{"compound": "amorphous In-Ga-Zn oxide (In:Ga:Zn = 3:2:1)", "system": "O atom (bonded to 2 In, 1 Ga and 1 Zn at 1.83 to 2.20 Å), defect-free, quenched sample 4", "method": "DFT-r2SCAN", "remark": "such values missed their lab check; a learned potential made the glass", "¹⁷O quadrupole coupling constant (C_Q) [MHz]": -2.78, "EFG asymmetry parameter η": 0.07}
{"compound": "amorphous indium gallium oxide with an atomic In:Ga ratio of 1:2", "system": "O atom (bonded to 2 In and 1 Ga; 3.51 Å from the defect) at an O vacancy (charge 0; the missing O was bonded to 2 In and 2 Ga; nearest metals In at 1.8 Å, Ga at 2.1 Å, Ga at 2.1 Å, In at 2.6 Å and Ga at 3.3 Å)", "method": "HSE06 on r2SCAN geometries", "remark": "such values missed their lab check; a learned potential made the glass", "¹⁷O quadrupole coupling constant (C_Q) [MHz]": 5.50}
{"compound": "In-Ga-Zn oxide (amorphous, 4:1:1 metal atomic ratio)", "system": "O atom (bonded to 2 In and 1 Ga; 2.10 Å from the defect) at interstitial H (charge -1; as a hydroxyl; nearest metals Zn at 2.4 Å, In at 2.7 Å, In at 3.1 Å, Ga at 3.1 Å and Ga at 3.2 Å)", "method": "DFT-r2SCAN", "remark": "such values missed their lab check; a learned potential made the glass; it may ionize in a larger cell; metals trap two of the electrons, and in HSE06 such forms are almost never as stable as charge +1; includes a lasting rearrangement of the glass", "¹⁷O quadrupole coupling constant (C_Q) [MHz]": 3.41, "EFG asymmetry parameter η": 0.30}
{"compound": "amorphous indium gallium oxide with an atomic In:Ga ratio of 3:1", "system": "O atom (bonded to 3 In at 2.06 to 2.09 Å) (the lower in coupling of 2 such), defect-free, melt-quenched sample 7", "method": "HSE06 on r2SCAN geometries", "remark": "such values missed their lab check; a learned potential made the glass", "¹⁷O quadrupole coupling constant (C_Q) [MHz]": 3.85}
{"compound": "amorphous In-Ga-Zn oxide (In:Ga:Zn = 1:2:1)", "system": "O atom (bonded to 1 In and 2 Ga; 2.59 Å from the defect) at an O vacancy with one H 3.9 Å away (charge -1; as H on metal; the missing O was bonded to 2 Ga and 1 Zn; the metals nearest to the vacant site are Ga at 1.3 Å, Ga at 2.1 Å, In at 2.1 Å, Ga at 3.3 Å and Ga at 3.4 Å)", "method": "HSE06 on r2SCAN geometries", "remark": "such values missed their lab check; a learned potential made the glass; metals trap two of the electrons, and in HSE06 such forms are almost never as stable as charge +1", "¹⁷O quadrupole coupling constant (C_Q) [MHz]": 5.60}
{"compound": "amorphous Ga-Zn oxide (Ga:Zn = 2:1)", "system": "O atom (bonded to 2 Ga and 1 Zn; 3.06 Å from the defect) at interstitial H (charge -1; as a hydroxyl; nearest metals Ga at 2.5 Å, Zn at 2.6 Å, Ga at 2.7 Å, Zn at 2.7 Å and Zn at 2.9 Å)", "method": "HSE06 on r2SCAN geometries", "remark": "such values missed their lab check; a learned potential made the glass; metals trap two of the electrons; includes a lasting rearrangement of the glass", "¹⁷O quadrupole coupling constant (C_Q) [MHz]": 5.07}
{"compound": "In-Ga-Zn oxide (amorphous, 2:3:1 metal atomic ratio)", "system": "O atom (bonded to 2 In and 2 Ga; 3.33 Å from the defect) at an O vacancy with one H 6.0 Å away (charge -1; as H on metal; the missing O was bonded to 1 In and 2 Ga; the metals nearest to the vacant site are In at 2.0 Å, Zn at 2.3 Å, Ga at 2.5 Å, Ga at 3.0 Å and In at 3.1 Å)", "method": "HSE06 on r2SCAN geometries", "remark": "such values missed their lab check; a learned potential made the glass; it may ionize in a larger cell; metals trap two of the electrons, and in HSE06 such forms are almost never as stable as charge +1; the sign means little, as η is near 1", "¹⁷O quadrupole coupling constant (C_Q) [MHz]": -3.40}
{"compound": "In-Ga-Zn oxide (amorphous, 10:1:1 metal atomic ratio)", "system": "O atom (bonded to 2 In and 1 Ga; to 3 In and 1 Ga without the defect; 2.56 Å from the defect) at an O vacancy holding one H (charge +1; as H on metal; the missing O was bonded to 4 In; nearest metals In at 2.0 Å, In at 2.5 Å, In at 2.6 Å, In at 3.4 Å and In at 4.2 Å)", "method": "DFT-r2SCAN", "remark": "such values missed their lab check; a learned potential made the glass", "¹⁷O quadrupole coupling constant (C_Q) [MHz]": 3.07, "EFG asymmetry parameter η": 0.60}
{"compound": "Ga2O3 in the amorphous phase", "system": "O atom (bonded to 3 Ga; 2.17 Å from the defect) at interstitial H (charge +1; as a hydroxyl; nearest metals Ga at 2.4 Å, Ga at 2.5 Å, Ga at 3.0 Å, Ga at 3.1 Å and Ga at 3.2 Å)", "method": "DFT-r2SCAN", "remark": "such values missed their lab check; a learned potential made the glass; the sign means little, as η is near 1", "¹⁷O quadrupole coupling constant (C_Q) [MHz]": -4.70, "EFG asymmetry parameter η": 0.91}
{"compound": "amorphous In-Ga-Zn oxide (In:Ga:Zn = 3:1:2)", "system": "O atom (neighbours Ga at 1.93 Å (which has 4 O), Zn at 1.98 Å (4 O), In at 2.27 Å (5 O), In at 2.31 Å (6 O); 2.77 Å from the defect) at an O vacancy (charge +2; the missing O was bonded to 2 In, 1 Ga and 1 Zn; nearest metals In at 1.9 Å, Ga at 2.0 Å, In at 2.6 Å, In at 2.9 Å and Zn at 3.2 Å)", "method": "HSE06 on r2SCAN geometries", "remark": "such values missed their lab check; a learned potential made the glass; includes a lasting rearrangement of the glass", "¹⁷O quadrupole coupling constant (C_Q) [MHz]": 3.22, "EFG asymmetry parameter η": 0.19}
{"compound": "In-Ga-Zn oxide (amorphous, 1:4:1 metal atomic ratio)", "system": "O atom (bonded to 3 Ga; 3.19 Å from the defect) at an O vacancy holding one H (charge -1; as H on metal; the missing O was bonded to 1 In and 2 Ga; nearest metals In at 1.8 Å, Ga at 1.8 Å, Ga at 2.4 Å, Ga at 3.2 Å and Ga at 3.3 Å)", "method": "DFT-r2SCAN", "remark": "such values missed their lab check; a learned potential made the glass; metals trap two of the electrons, and in HSE06 such forms are almost never as stable as charge +1", "¹⁷O quadrupole coupling constant (C_Q) [MHz]": 3.62, "EFG asymmetry parameter η": 0.76}
{"compound": "In-Ga-Zn oxide (amorphous, 1:1:2 metal atomic ratio)", "system": "O atom (bonded to 1 In and 2 Ga at 1.81 to 2.19 Å), defect-free, melt-quenched sample 8", "method": "HSE06 on r2SCAN geometries", "remark": "such values missed their lab check; a learned potential made the glass", "¹⁷O quadrupole coupling constant (C_Q) [MHz]": 5.87}